- thorium tungstate [I-4, #82]: HSE06 calculated least direct gap 5.40 eV
- ilmenite-type LN [R-3, #148]: r2SCAN calculated least direct gap 4.42 eV; vs lab value: LiNbO3 (R3c): smallest direct gap = 3.8 eV (single crystal, optical absorption)